Os (P63/mmc) was studied in r2SCAN (VASP) (remark: not checked against measurements), where its Fermi surface area summed over both spins equals 54.3 Å⁻², its mean Fermi velocity equals 8.46 ×10⁵ m/s and its density of states at the Fermi level equals 0.571 states/(eV atom).

Within r2SCAN+SOC, Heusler Ni2NbAl (remark: not checked against measurements; the lattice has imaginary phonons at 295 K in one or more functionals) is found to have a Fermi surface area summed over both spins of 24.3 Å⁻², a mean Fermi velocity of 3.88 ×10⁵ m/s and a density of states at the Fermi level of 0.536 states/(eV atom).

Pt2Mo-type VNi2 (Immm) was studied in HSE (remark: not checked against measurements; this method has a lower state, which isn't used), where its Fermi surface area summed over both spins equals 46.1 Å⁻², its mean Fermi velocity equals 5.47 ×10⁵ m/s and its density of states at the Fermi level equals 0.633 states/(eV atom).

Within RPBE, Ni3Sb (Pmmn) (with the a axis shorter than b) (remark: not checked against measurements) is found to have a Fermi surface area summed over both spins of 33.3 Å⁻², a mean Fermi velocity of 3.86 ×10⁵ m/s and a density of states at the Fermi level of 0.828 states/(eV atom).

LaRh3Si2 (P6/mmm) was studied in TASK (remark: not checked against measurements; the lattice has imaginary phonons at 295 K in one or more functionals), where its Fermi surface area summed over both spins equals 17.1 Å⁻², its mean Fermi velocity equals 8.79 ×10⁵ m/s and its density of states at the Fermi level equals 0.217 states/(eV atom).

Within r²SCAN, AuCu3-type LuGa3 (remark: not checked against measurements) is found to have a Fermi surface area summed over both spins of 33.6 Å⁻², a mean Fermi velocity of 10.5 ×10⁵ m/s and a density of states at the Fermi level of 0.415 states/(eV atom).

Within LAK, alpha′-Ag3In (remark: not checked against measurements) is found to have a Fermi surface area summed over both spins of 33.5 Å⁻², a mean Fermi velocity of 13.9 ×10⁵ m/s and a density of states at the Fermi level of 0.287 states/(eV atom).

Within r2SCAN+SOC, Ni2Si (Pnma) (remark: not checked against measurements) is found to have a Fermi surface area summed over both spins of 26.4 Å⁻², a mean Fermi velocity of 4.54 ×10⁵ m/s and a density of states at the Fermi level of 0.500 states/(eV atom).